Calculated properties

r2SCAN gives Ar trapped at a vacancy of Ru in Ru2Al3 (I4/mmm) (remark: not checked against measurements; the small cell strains the interstitial, raising its energy) a common logarithm of the vacancy content per matrix atom that puts half of the Ar in Ar–vacancy complexes at 100 °C of -68.2, a common logarithm of the vacancy content per matrix atom that puts half of the Ar in Ar–vacancy complexes at 400 °C of -38.2 and a common logarithm of the vacancy content per matrix atom that puts half of the Ar in Ar–vacancy complexes at 800 °C of -24.4.
r2SCAN gives the V_Si–Ar complex in RhSi (rhodium silicide) (Pnma) (remark: not checked against measurements; the small cell strains the interstitial, raising its energy) a common logarithm of the vacancy content per matrix atom that puts half of the Ar in Ar–vacancy complexes at 100 °C of -64.8, a common logarithm of the vacancy content per matrix atom that puts half of the Ar in Ar–vacancy complexes at 400 °C of -36.1 and a common logarithm of the vacancy content per matrix atom that puts half of the Ar in Ar–vacancy complexes at 800 °C of -22.7.
RPBE on rescaled r²SCAN geometries predicts that the V_Si–Ar complex in IrSi (iridium monosilicide) (Pnma) (remark: not checked against measurements; the small cell strains the interstitial, raising its energy) has a common logarithm of the vacancy content per matrix atom that puts half of the Ar in Ar–vacancy complexes at 100 °C of -40.1, a common logarithm of the vacancy content per matrix atom that puts half of the Ar in Ar–vacancy complexes at 400 °C of -22.4 and a common logarithm of the vacancy content per matrix atom that puts half of the Ar in Ar–vacancy complexes at 800 °C of -14.2.
RPBE on rescaled r²SCAN geometries gives the V_Si–Ar complex in Ti5Si3 (pentatitanium trisilicide) (P63/mcm) (remark: not checked against measurements) a common logarithm of the vacancy content per matrix atom that puts half of the Ar in Ar–vacancy complexes at 100 °C of -13.3, a common logarithm of the vacancy content per matrix atom that puts half of the Ar in Ar–vacancy complexes at 400 °C of -8.1 and a common logarithm of the vacancy content per matrix atom that puts half of the Ar in Ar–vacancy complexes at 800 °C of -5.6.
r²SCAN+rVV10 on rescaled r²SCAN geometries predicts that one argon atom captured by a single vacancy in Ru (ruthenium metal) (P63/mmc) (remark: not checked against measurements; the small cell strains the interstitial, raising its energy) has a common logarithm of the vacancy content per matrix atom that puts half of the Ar in Ar–vacancy complexes at 100 °C of -112.4, a common logarithm of the vacancy content per matrix atom that puts half of the Ar in Ar–vacancy complexes at 400 °C of -62.8 and a common logarithm of the vacancy content per matrix atom that puts half of the Ar in Ar–vacancy complexes at 800 °C of -39.8.
PBEsol on rescaled r²SCAN geometries gives Ar trapped at a vacancy of Ni in Ni2Al3 (P-3m1) (remark: not checked against measurements) a common logarithm of the vacancy content per matrix atom that puts half of the Ar in Ar–vacancy complexes at 100 °C of -17.9, a common logarithm of the vacancy content per matrix atom that puts half of the Ar in Ar–vacancy complexes at 400 °C of -10.3 and a common logarithm of the vacancy content per matrix atom that puts half of the Ar in Ar–vacancy complexes at 800 °C of -6.8.